Q: What does r2SCAN+rVV10 give for rhombohedral ErY₃S₆ (space group R3̄)?
A: The volume per atom is 25.3 Å3/atom.

Task: estimate the r²SCAN result for orthorhombic La₃IrIn (space group Cmmm).
Answer: CIE 1976 lightness 77, a* value -1, b* (CIELAB color) 4 and CIELAB chroma 4